According to PBEsol0, Sn2Pb4S4TeSe (No. 38) (remark: doubtful: it includes the strain energy of another functional's geometry) has an energy of mixing from Pb2SnS2Te and Pb2SnS2Se in the I4mm structure of 1.938 meV/atom.